Compound & Symmetry & System & Method & Remark & Electron work function [eV] & experiment \\
\hline
Zr & - & (111)-oriented film, about 10 Å thick, with Ta for the outermost Zr & r2SCAN meta-GGA & - & 4.6 & - \\
rhombohedral InVC$_{2}$ & R3m & (11$\bar{2}$0) surface plane, 5.1 Å film & revPBE & - & 3.8 & - \\
rhombohedral GaAlO$_{3}$ & R3m & 2D slab, 2 layers & rev-vdW-DF2 & doubtful & 8.6 & - \\
HfW & Cmmm & (100) surface, 8.3 Å film & r2SCAN meta-GGA & - & 3.6 & - \\
In & P63/mmc & (0001) surface, 5.5 Å film & PBEsol+D3(BJ) & - & 4.2 & In (phase not stated): work function = 4.12 eV (polycrystal or average over low-index faces) \\
tetragonal CuSnO$_{2}$ & P4mm & 2D slab, 3 layers & rev-vdW-DF2 & doubtful & 5.3 & - \\
orthorhombic TiW$_{4}$ & Fmmm & (010) surface plane, 9.0 Å film & DFT (PBE) & - & 4.8 & - \\
tetragonal PtS & P4$_{2}$/mmc & (101) surface plane, 6.0 Å film & WC & - & 5.7 & - \\
RuNiGe2 & P21 & (001) surface, 14.2 Å film & DFT (PBEsol) & - & 4.6 & - \\
Mo & - & (110)-oriented film, about 9 Å thick, with W for the outermost Mo & DFT (PBE) & - & 4.8 & - \\
hcp Al & - & (10$\bar{1}$0) surface plane, 14.8 Å film & DFT (PBE) & - & 4.2 & Al (fcc, Fm-3m): work function = 4.08 eV \\
hexagonal CrN & P$\bar{6}$m2 & (11$\bar{2}$0) surface plane, 5.3 Å film & DFT (PBE) & doubtful & 4.6 & - \\
rhombohedral HfTaSi$_{2}$ & R$\bar{3}$m & (11$\bar{2}$0) surface plane, 3.7 Å film & DFT (PBEsol) & - & 4.3 & - \\
tetragonal ordered Hf$_{0.5}$Zr$_{0.5}$N & I4$_{1}$/amd & (001) surface plane, 6.8 Å film & r2SCAN meta-GGA & - & 2.1 & - \\
monoclinic IrCoSi$_{2}$ & P2$_{1}$ & (001) surface plane, 18.5 Å film & AM05 & - & 4.6 & - \\
trigonal PtSTe & P3m1 & 2D slab, 2 layers & PBE+D3(BJ) & doubtful & 4.1 & - \\